Calculations on the Cd3ZnS3Te (010) surface (Cm) (4.1 Å thick layer) with DFT (LDA) yield a conduction band minimum below the vacuum level of 3.58 eV.
With EAM (force field), we obtain for Co2PdNi5 (R3m) a lowest optical phonon frequency at Γ (imaginary shown as negative) of 47.90 cm-1.
Calculations on the half-Heusler MgPdSb (110) surface (F-43m) (19.9 Å thick layer) with DFT (LDA) (remark: doubtful: it includes the strain energy of another functional's geometry) yield a specific surface energy of 1.07 J/m².
With DFT-PBEsol, we obtain for the Hf_{i}[0] defect in Y2HfPt3Si4 (P-4m2) (vs. pure elements, 30 atoms/cell) a formation energy E_f of 2.85 eV.